| Crystal | System | Method | d(Si–Si) at the TS (bond formed) [Å] | Transition-state interatomic distance of the H–Si bond made in the reaction [Å] | Transition-state interatomic distance of the Si–H bond broken in the reaction [Å] | Lower bound on the imaginary frequency of the transition state [cm⁻¹] |
|---|---|---|---|---|---|---|
| 2×1-reconstructed Si(001), otherwise Cl-terminated | reaction SiH4(g) → SiH3* + H* (dissociative adsorption) at the two atoms of one dimer (bare Si and bare Si), periodic surface cell, 2.36 nm² | r2SCAN+rVV10 | 2.84 | 1.58 | 1.76 | 196 |